DFT results

We ran PET-OMat (a learned potential that was trained on PBE), at its own relaxed structure and not DFT's on eta-AuSn4 (Ccce, No. 68) and found that its formation energy per atom is -0.1 eV/atom. In experiments on AuSn4 (phase not stated), the formation enthalpy is -9.25 kcal/mol (298.15 K). We ran r2SCAN0 on rhombohedral KIO3 (R3m) and found that its formation energy per atom is -0.9 eV/atom. In experiments on KIO3 (P1), the formation enthalpy is -508 kJ/mol (298 K). When α-PbAlO(BO3) is calculated with PBE0, the formation energy per atom is -2.4 eV/atom. When lanthanum dititanate (P21, No. 4) is calculated with B3LYP, the formation energy per atom is -3.7 eV/atom.